- K₄ZnAs₂ (space group R3̄m, #166), Liᵢ× defect, 28-atom cell, chemical potentials of the pure elements: DFT (PBEsol) E$_f$ 0.7 eV
- CaPbB₄C₄(100) (space group I422, #97), 8.1 Å thick: HSE06@PBE calculated minimum direct band gap 1.139 eV
- Fe2CoNi (space group P4/mmm): MACE-MPA-0 (machine-learned potential) average volume per atom 12 Å^3/atom
- GeBiSb$_3$Te$_7$ (space group P3m1), neutral native Ge interstitial (Ge$_{\mathrm{i}}$), supercell of 36 atoms: rVV10 maximum host-atom displacement 0.394 Å
- (010) Cd$_3$MgS$_4$ surface (space group P2$_1$/m), 7.6 Å slab: PBEsol+D3 calculated minimum direct band gap 0.557 eV
- AlMo$_3$C$_2$ (space group P6$_3$/mmc): DFT (r2SCAN) density of electronic states g(E) within roughly 0.4 eV on either side of the Fermi level 0.710 states/eV per atom
- (11-20) hexagonal gallium phosphide surface, 3.8 Å slab: rSCAN (remark: doubtful: it includes the strain energy of another functional's geometry) γ$_{surf}$ 0.7 J/m² [experiment: GaP (F-43m): surface energy = 2 J/m² (single crystal, (111) face, indentation bend fracture)]
- Cd$_2$SeTe (space group P3m1), Bi dopant on a Te site (Bi$_{\mathrm{Te}}$), 1/9 substitution: DFT (PBE) calculated energy gap between occupied and unoccupied states 0.000 eV
- MoW$_4$N$_5$ (space group P-6m2), neutral vacant N site (Va$_{\mathrm{N}}$) (site 2 of 3), supercell of 40 atoms: DFT (PBE) density of electronic states g(E) within roughly 0.4 eV on either side of the Fermi level 0.447 states/eV per atom
- GaAl2N3 (space group P3m1), Cd substituting for Ga, 1 in 4: DFT (PBEsol) (remark: doubtful) net magnetic moment of the simulation cell (spin only) 0.997 Bohr magnetons
- Al$_6$SbAs$_5$ (space group P31m): DFT (PBEsol) a-axis length 7.037 Å, unit-cell parameter c 6.681 Å, density ρ 3.815 g cm⁻³, mean nearest-neighbor separation 2.476 Å, smallest interatomic separation 2.446 Å
- MoSTe (space group Cm): MACE-MPA-0+D3(BJ) (machine-learned potential) ΔH$_f$ -0.6 eV atom⁻¹
- NbSSe, sheet: DFT (PBEsol) a-axis length 3.360 Å, height difference Δz between the highest and lowest atoms 3.221 Å
- Ta2VCN2 (space group Amm2), (010) surface, 13.4 Å film: DFT (LDA) mean nearest-neighbor separation 1.957 Å, film thickness measured between the outermost atomic centers 12.10 Å, smallest interatomic separation 1.828 Å
- (10-11) Ga$_3$Ge$_2$ surface (space group R-3m), 5.3 Å slab: DFT (PBE) mean nearest-neighbor separation 2.679 Å, film thickness measured between the outermost atomic centers 2.531 Å, smallest interatomic separation 2.631 Å
- AlGaInP$_3$ (space group P3m1): PET-MAD-S 1.6 (machine-learned potential) average volume per atom 22 Å^3/atom
- CsCl-type LiPd (space group Pm-3m), (110) surface, 4.2 Å film: PET-OMat-S (machine-learned potential) γ$_{surf}$ 1.0 J/m²
- zirconium carbosulfide MAX phase (space group P6$_3$/mmc), Hf dopant on a Zr site (Hf$_{\mathrm{Zr}}$), 1/16 substitution: DFT (r2SCAN) a-axis length 3.425 Å, unit-cell parameter c 12.18 Å, average of the 3 shortest interatomic distances from the doping site 2.289 Å, ΔV$_{atom}$/V$_{atom}$ -0.286 %
- Pt$_3$SiGe (space group Cmcm): MACE-MPA-0 (machine-learned potential) polycrystalline shear wave velocity 1.969 km/s, Θ$_D$ (elastic) 262.4 K
- SnHf$_2$SiO$_8$ (space group I-4m2): DFT (PBEsol) electron effective mass 0.54 m_0
- WSiC2 (space group P63mc): DFT (PBE) density of electronic states g(E) within roughly 0.4 eV on either side of the Fermi level 0.445 states/eV per atom
- magnesium silicon nitride (space group P3m1): DFT (PBE) average volume per atom 11 Å^3/atom
- SiGe (space group Cm), neutral Si vacancy (site 5 of 5), 30-atom cell, Si-rich: DFT (PBEsol) (remark: doubtful) E$_f$ 2.5 eV
- AlIn$_5$P$_6$ (space group P3m1), neutral vacant P site (Va$_{\mathrm{P}}$) (site 1 of 6), supercell size: 36 atoms, reference: pure elements: DFT (PBE) (remark: doubtful) E$_f$ 2.3 eV
- VNbTa$_2$O$_{10}$ (space group Pm): CHGNet 0.3.0 (machine-learned potential) average volume per atom 14 Å^3/atom
- ZrTiSi2 (space group Pmn21), (100) surface, 5.5 Å film: r2SCAN+SOC E$_{vac}$ − E$_F$ 3.9 eV
- MoWN$_2$ (space group P-3m1), Hf dopant on a W site (Hf$_{\mathrm{W}}$), 1/9 substitution: PET-OMat-S (machine-learned potential) ΔE$_{sub}$ -2.3 eV
- Ba3CdF8 (space group Pm), neutral Ba vacancy (site 1 of 3), 24-atom cell, from the pure elements: PW91 (remark: doubtful: it includes the strain energy of another functional's geometry) E$_f$ 12.3 eV
- RuTeSe (space group P2$_1$3): DFT (r2SCAN) average volume per atom 20 Å^3/atom
- BaLi$_4$P$_2$ (space group I4$_1$/amd), neutral native P interstitial (P$_{\mathrm{i}}$), supercell of 28 atoms: DFT (PBEsol) maximum host-atom displacement 2.259 Å
- (001) CrGeTe$_2$ surface (space group Pnnm), 8.2 Å slab: vdW-DF-cx (remark: doubtful: it includes the strain energy of another functional's geometry) γ$_{surf}$ 0.6 J/m²
- (010) FeCo surface (space group Cmme), 5.9 Å slab: DFT (PBEsol) mean nearest-neighbor separation 2.378 Å, film thickness measured between the outermost atomic centers 3.982 Å, smallest interatomic separation 2.356 Å